| Compound | Symmetry | System | Theory | Result |
|---|---|---|---|---|
| CoFe | Fd-3m, #227 | double counting: fixed, bands: r2scan, kelvin: 600 | r2SCAN+DMFT at 600 K with a fixed double counting | magnetic ions' share of the states at the poorer edge of the gap by DMFT, taken as 0 if there is no gap or a wide band sets it 0.00 %; mean lasting moment of the Fe atoms by DMFT 1.96 μB |
| RbCr3S5 | C2/m | - | PBEsol+DMFT at 600 K with a fixed double counting | magnetic ions' share of the states at the poorer edge of the gap by DMFT, taken as 0 if there is no gap or a wide band sets it 47 % |
| ZrTi2S | Cmcm | - | PBEsol+DMFT at 600 K with a fixed double counting | magnetic ions' share of the states at the poorer edge of the gap by DMFT, taken as 0 if there is no gap or a wide band sets it 0.00 % |
| Mn₈Ge | I4/mmm, #139 | double counting: fixed, bands: r2scan, kelvin: 600 | r2SCAN+DMFT at 600 K with a fixed double counting | magnetic ions' share of the states at the poorer edge of the gap by DMFT, taken as 0 if there is no gap or a wide band sets it 0.00 %; mean lasting moment of the Mn atoms by DMFT 3.05 μB |